We ran r2SCAN+U on Cs2LiMnO4 [Cmc21] and found that its bulk modulus B is 33 GPa.

When Zn5Te4S [I-4] is calculated with DFT (r2SCAN), the bulk modulus B is 54 GPa.

We ran DFT (r2SCAN) on ScZrN2 [P4/mmm] and found that its bulk modulus B is 242 GPa.

When Li3Ta4O12 [P1] is calculated with DFT (r2SCAN), the bulk modulus B is 113 GPa.

When Ba2SbBr [R-3m] is calculated with r2SCAN+rVV10, the bulk modulus B is 24 GPa.

When Ga7AlAs8 [F-43m] is calculated with r2SCAN+rVV10, the bulk modulus B is 75 GPa.

We ran DFT (r2SCAN) on K2WO4 (dipotassium tungstate) [C2/m] and found that its bulk modulus B is 33 GPa.

When Sc3SiC [Pm-3m] is calculated with DFT (r2SCAN), the bulk modulus B is 114 GPa.